DFT results

When the (113) surface of Cr3Ni12Zn (P4/mmm) is calculated with DFT (r2SCAN), the surface energy per unit area is 2.3 J m-2.